- PtNi$_5$ (Cmmm, orthorhombic), +1% uniaxial strain along [001]: BLYP net magnetization 0.60 Bohr magnetons per atom
- SnGeSi3 (Cm): PBEsol unit-cell parameter a 13.33 Å, b-axis length 4.034 Å, unit-cell parameter c 9.875 Å, mass density 3.953 g cm⁻³, average nearest-neighbour interatomic distance 2.418 Å, ∠(a, c) of the conventional cell 119.3 °